baddeleyite (zirconium dioxide), pair made of Cl incorporated on the O sublattice and interstitial F, charge -1, spin 1/2, on the O site with 3 Zr at a mean 2.09 Å, about C1 symmetry, nucleus: Zr with 7 O at 2.06 to 2.28 Å, 3.16 Å from the atom with the most spin by HSE (remark: hardly checked against measurements for such a metal; the orbital term is left out, and may be large; the isotropic part lacks core polarization) -> axial hyperfine parameter b of ⁹¹Zr (defined by A∥ = a + 2b) -5.06 MHz